When electrons in BaTa2O3(AsO4)2 [R-3m] is calculated with HSE06 + SOC, the maximum S²σ/τ at 600 K for abs(S) ≥ 100 μV/K is 10 ×10¹⁰ W/(m K² s).